Simulation summary

DFT (r2SCAN) run on MoOsBe [Ima2, No. 46] finished: shear modulus = 165 GPa, Young's modulus = 418 GPa
r2SCAN+rVV10 run on LaBi₃O₄Br₄ [C2/m, No. 12] finished: ΔHf = -1.81 eV per atom
hybrid DFT (HSE06) run on NaLa2TaO6 [P21/c] finished: calculated direct band gap = 5.86 eV
r2SCAN+rVV10 run on CuAu-ordered InGaSb2 [P-4m2] finished: ΔHf = -0.19 eV per atom